Simulation summary

formula; space group; method; remark; result
ErAsO4; I41/amd; HSE06 hybrid DFT; 4f levels left out; calculated minimum direct energy gap 6.06 eV
Rh2GeSb; Pmn21, no. 31; r2SCAN meta-GGA; -; "5s-projected electron count per Sb site in the occupied bands 1.5; Sb 5s-band center vs. EF (occupied states) -10.30 eV; 5p-projected electron count per Sb site in the occupied bands 3.1; Sb 5p-band center vs. EF (occupied states) -4.30 eV"
Mn2Pd3Pt3; Pmmm, no. 47; r2SCAN meta-GGA; -; "3d-projected electron count per Mn site in the occupied bands 5.4; Mn 3d-band center vs. EF (occupied states) -2.99 eV; 4d-projected electron count per Pd site in the occupied bands 9.3; Pd 4d-band center vs. EF (occupied states) -2.99 eV; 5d-projected electron count per Pt site in the occupied bands 9.1; Pt 5d-band center vs. EF (occupied states) -3.17 eV"
Ca2In3Sn3; Pmmm, no. 47; r2SCAN meta-GGA; -; "ε2 at 0.5 eV excluding the intraband (Drude) term 97; ε2 at 0.75 eV excluding the intraband (Drude) term 53; ε2 at 1 eV excluding the intraband (Drude) term 39; ε2 at 1.25 eV excluding the intraband (Drude) term 32; ε2 at 1.5 eV excluding the intraband (Drude) term 26; ε2 at 2 eV excluding the intraband (Drude) term 16"
SrCuGe; I41md, no. 109; r2SCAN meta-GGA; -; "Cu–Ge nearest-neighbor distance 2.45 Å; Sr–Cu nearest-neighbor distance 3.24 Å"
Hf4NbRh3; Pmmm, no. 47; r2SCAN meta-GGA; -; "average volume of hafnium atoms by Bader partitioning 14.3 Å³; average volume of niobium atoms by Bader partitioning 19.6 Å³; average volume of rhodium atoms by Bader partitioning 21.6 Å³"
Cs11RbO3; Pmn21, no. 31; r2SCAN+rVV10; -; number of electrons per f.u. not assigned to any atom 0.26
GaPSe3S; P1, no. 1; r2SCAN+rVV10; -; "average volume of gallium atoms by Bader partitioning 14.1 Å³; average volume of phosphorus atoms by Bader partitioning 13.8 Å³; average volume of selenium atoms by Bader partitioning 31.0 Å³; average volume of sulfur atoms by Bader partitioning 28.5 Å³"